First-principles data

formula; symmetry; functional; cell length a [angstrom]; unit-cell edge length c [angstrom]; calculated density [g/cm^3]; ⟨dNN⟩ [angstrom]; minimum interatomic distance [angstrom]
TiNb2CN2; P-3m1; PBE; 3.102; 7.618; 7.158; 2.171; 2.148